Calculated properties

- ordered Zr<sub>0.5</sub>Ti<sub>0.5</sub>N (R-3m): PET-OMat-S (machine-learned potential) volume 11 A^3/atom
- ordered Al<sub>0.5</sub>In<sub>1.5</sub>O<sub>3</sub> (R3), -3% equibiaxial strain in (10-10): PET-OMAD-S (machine-learned potential) volume 11 A^3/atom
- Cu<sub>2</sub>Ru (Fm-3m): WC lowest ω<sub>opt</sub>(Γ) (< 0 if imaginary) 183.1 cm⁻¹
- Al<sub>3</sub>In<sub>3</sub>P<sub>2</sub>Sb<sub>4</sub> (P3m1), pressure: 1 GPa: DFT (r2SCAN) a 4.328 Å, unit-cell edge length c 21.14 Å, ρ<sub>calc</sub> 4.720 g/cm3, average nearest-neighbor distance ⟨d<sub>NN</sub>⟩ 2.560 Å, smallest first-neighbour distance of antimony 2.652 Å, maximum distance from Sb to its first-shell neighbors 2.819 Å
- TaNbSb2 (Imm2): BLYP (remark: doubtful: it includes the strain energy of another functional's geometry) formation energy per atom 0.2 eV atom⁻¹
- platinum dibismuthide (I4/mmm), +2% equibiaxial strain in (001): optB88-vdW DOS within ~0.2 eV of E<sub>F</sub> 0.462 states/eV per atom, mean in-plane stress σ<sub>∥</sub> (positive = tensile) 1.662 GPa
- BiCo<sub>3</sub>InS<sub>2</sub> (R-3m), -3% equibiaxial strain in (0001): MACE-MPA-0 (machine-learned potential) elastic strain energy 15.12 meV atom⁻¹, mean in-plane stress σ<sub>∥</sub> (positive = tensile) -5.177 GPa
- stannite-type Cu<sub>2</sub>HgSiTe<sub>4</sub>, -3.6% equibiaxial strain in (001): DFT (r2SCAN) (remark: without LO-TO splitting) top zone-centre optical mode 368 cm⁻¹
- alpha-Bi<sub>2</sub>O<sub>5</sub>Se (Aem2), -4.5% equibiaxial strain in (100): rev-vdW-DF2 hole effective mass (harmonic mean over directions) 1.659 m_0, elastic strain energy 24.80 meV atom⁻¹, mean in-plane stress σ<sub>∥</sub> (positive = tensile) -5.335 GPa
- ZrCuSiAs (P4/nmm), +2% biaxial strain in the (001) plane: DFT (PBEsol) volume 16 A^3/atom
- CdMnS2 (Cm), -1.2% uniaxial strain along [100]: DFT (PBE) volume 23 A^3/atom
- molybdenum(IV) telluride, 2D sheet, under an in-plane biaxial strain of +1.2%: Stillinger-Weber (force field) elastic strain energy 3.428 meV atom⁻¹, avg. in-plane σ<sub>2D</sub> (tension > 0) 1.211 N/m